Calculated properties

According to DFT-PBEsol, the loosely packed step along the [11-2] direction on the (111) facet of nickel (Fm-3m) (no reconstruction, monolayer-high) (remark: the same calculation in r2SCAN+rVV10 missed its lab check) has a step energy per unit length relative to that of the close-packed B step (triangular microfacet), as a ratio of 1.19 and an isolated-ledge energy per unit length extrapolated from vicinal surfaces with 4.9–12.2 Å wide terraces of 200.1 meV/Å.